Calculated properties

r2SCAN predicts that cubic RuZrTe in F-43m, no. 216 has a net magnetization of 0.00 μ_B/atom.
r2SCAN+rVV10 gives orthorhombic GaInS3 in Cmc2_1, no. 36 a net magnetization of 0.00 μ_B/atom.